Within MACE-MPA-0 (machine-learned potential), CaCoNiP2 in I-4m2 is found to have an elastic stiffness coefficient c44 of 70.52 GPa.

Within WC, Ti4C3N in Pm-3m ((001) plane strained biaxially by +1.6%) is found to have a calculated band gap E_g of 0.00 eV.

Within PBEsol, A15 Ti3Hg in Pm-3n is found to have a ΔE_f of -0.19 eV per atom.

ordered Ta0.4Nb0.6N in Immm was studied in r²SCAN, where its V/N equals 10.7 Å³/atom.

HfGeSiN4 in Pm was studied in PBE, where its m_h* (harmonic average over directions) equals 1.514 m₀.

Within LDA, ordered InSe0.5S0.5 in P-6m2 is found to have a ΔE_f of -0.59 eV per atom.

MoSi2-type AlAu2 in I4/mmm was studied in r²SCAN, where its lowest zone-center optical phonon frequency (negative if imaginary) equals 86.22 cm-1.

ZrTi2Cr2N5 in R3m was studied in PBE, where its electronic density of states near the Fermi level (within about 0.2 eV) equals 0.362 states/eV per atom, its DOS spin polarization near E_F equals -20.83 % and its maximum spin magnetic moment on a single atom equals 2.312 Bohr magnetons.